Calculated properties

LAK on r2SCAN geometries run on low-density a-InGaZnO4 (ρ = 5.53 g/cm³), O atom (bonded to 2 In, 1 Ga and 1 Zn; 3.91 Å from the defect) at interstitial H (charge +1; as a hydroxyl; nearest metals Zn at 2.3 Å, Zn at 2.4 Å, In at 2.5 Å, Ga at 2.7 Å and Ga at 3.4 Å) (remark: such values missed their lab check; a learned potential made the glass) finished: ¹⁷O quadrupole coupling C_Q (eQV_zz/h) = 3.20 MHz